DFT results

| Compound | Space group | System | Theory | Remark | E_vac − E_VBM [eV] |
|---|---|---|---|---|---|
| monoclinic RhSbS3 | P2_1/m | two-dimensional crystal, 1-layer-thick film | r²SCAN+D3(BJ) | - | 5.2 |
| tetragonal Li2SrGeS4(100) | I-42m | 6.5 Å thick | PBEsol | - | 6.6 |
| orthorhombic Mg3SSe2(001) | Immm | 11.4 Å thick | r2SCAN | - | 5.2 |
| SnGeBi2Se5 | Cm | (010) surface, 8.7 Å film | HISS+SOC | - | 5.1 |
| orthorhombic ytterbium fluoride(010) | - | 16.9 Å thick | PBEsol | 4f levels left out | 9.2 |
| ZnMoN2 | P63/mmc | (11-20) surface, 5.8 Å film | r2SCAN | - | 4.0 |
| trigonal boron monoselenide (BSe) | P-3m1 | two-dimensional crystal, thickness of 2 layers | LDA | - | 5.2 |
| trigonal Tl2ZrF6(10-10) | P-3m1 | 5.3 Å thick | HSE06 | - | 8.2 |
| orthorhombic BaHfSe3(001) | Cmcm | 10.4 Å thick | HISS+SOC | - | 5.4 |
| monoclinic InGaAl2O6(001) | C2/c | 7.8 Å thick | WC | - | 6.7 |
| orthorhombic Ga3NP2(010) | Imm2 | 10.9 Å thick | r2SCAN | - | 5.5 |
| K2PdS2 | Pbam | (100) surface, 6.8 Å film | EV93 | - | 2.2 |